Computed values

triclinic Na2UW2O10 [P-1, triclinic] by r2SCAN meta-GGA → E_f -2.61 eV per atom
Hf6ZnAl [P4/mmm] by r2SCAN meta-GGA → E_f -0.16 eV per atom
TiV2PdN [P4/mmm] by r2SCAN meta-GGA → E_f -0.90 eV per atom
orthorhombic BaPd5Au7 [Imm2, orthorhombic] by r2SCAN meta-GGA → E_f -0.26 eV per atom
monoclinic IrPdSb6 [C2/m, monoclinic] by r2SCAN+rVV10 → E_f -0.28 eV per atom
orthorhombic Ta2Nb2Pd [Fmmm, orthorhombic] by r2SCAN meta-GGA → E_f -0.13 eV per atom
orthorhombic RbMgAlS3 [Cmcm, orthorhombic] by r2SCAN meta-GGA → E_f -1.53 eV per atom
cubic K4MgNp3O12 [Im-3m, cubic] by r2SCAN meta-GGA → E_f -2.83 eV per atom
orthorhombic Sr3Pd4Sb4 [Immm, orthorhombic] by r2SCAN+rVV10 → E_f -0.92 eV per atom
orthorhombic La6IrPd5 [Immm, orthorhombic] by r2SCAN meta-GGA → E_f -0.77 eV per atom
hexagonal ScAuZn [P-62m, hexagonal] by r2SCAN meta-GGA → E_f -0.68 eV per atom
tetragonal TiNbMnRh [P4mm, tetragonal] by r2SCAN meta-GGA → E_f -0.37 eV per atom
Sc8PTe3Se3 [R-3m] by r2SCAN meta-GGA → E_f -1.45 eV per atom
orthorhombic MgNi6In5 [Immm, orthorhombic] by r2SCAN meta-GGA → E_f -0.14 eV per atom
orthorhombic Li2ScAlS4 [Imma, orthorhombic] by r2SCAN meta-GGA → E_f -1.68 eV per atom
orthorhombic Sc2Mo4Al3C3 [Cmcm, orthorhombic] by r2SCAN meta-GGA → E_f -0.46 eV per atom
LaYAg2 [P4/mmm] by r2SCAN meta-GGA → E_f -0.27 eV per atom
kappa-phase Zr9Mo4O3 by r2SCAN meta-GGA → E_f -1.18 eV per atom
orthorhombic TaMnNiPt [Pmmm, orthorhombic] by r2SCAN meta-GGA → E_f -0.43 eV per atom
SrCuScS3 [C2/m] by r2SCAN meta-GGA → E_f -1.77 eV per atom
monoclinic Ca3Pd4In7 [C2/m, monoclinic] by r2SCAN meta-GGA → E_f -0.65 eV per atom
monoclinic ZnIn4Sn [P21/c, monoclinic] by r2SCAN meta-GGA → E_f 0.06 eV per atom
hexagonal Sr6AlSb2 [P-62m, hexagonal] by r2SCAN+rVV10 → E_f -0.74 eV per atom
cubic ScMgRhPd [F-43m, cubic] by r2SCAN meta-GGA → E_f -0.84 eV per atom
rhombohedral Zn2(BO3)Br [R-3c, rhombohedral] by r2SCAN meta-GGA → E_f -1.85 eV per atom
triclinic C6H11Cl2N3O10 [P-1, triclinic] by r2SCAN+rVV10 → E_f -0.30 eV per atom
rhombohedral Sr3Pd7Au2 [R-3m, rhombohedral] by r2SCAN meta-GGA → E_f -0.61 eV per atom
tetragonal FeNi15Zn4 [P4/mmm, tetragonal] by r2SCAN meta-GGA → E_f -0.11 eV per atom
Rb2TaOF5 [I4mm] by r2SCAN meta-GGA → E_f -3.30 eV per atom
monoclinic CrTa2O6 [C2/m, monoclinic] by r2SCAN+U → E_f -2.86 eV per atom
orthorhombic NaCdGe [Imm2, orthorhombic] by r2SCAN meta-GGA → E_f -0.14 eV per atom
KLaTeS [R3m] by r2SCAN+rVV10 → E_f -1.95 eV per atom